r2SCAN molecular dynamics run on reconstructed bare monoclinic HfO2(001) with O then replaced by 2 F at 5.7 per nm², recoil ejection of HfF from the surface, HfF launched outward along the surface normal with 12.41 eV, all its atoms at one velocity, 3 Hf-O and 3 Hf-F surface bonds, Hf 1.69 Å below the highest atom, 1.06 nm² cell at 0 K, single run, the outgoing fragment being the kicked atoms with any ligands still hanging on, minus any that broke away (remark: may be off, as the trajectory didn't conserve energy well) finished: magnetic moment within the departing fragment's atomic spheres (at 183.32 fs) = 0.00 μB, magnetic moment within the departing fragment's atomic spheres (at 240.32 fs) = 0.00 μB, magnetic moment within the departing fragment's atomic spheres (at 306.18 fs) = 0.00 μB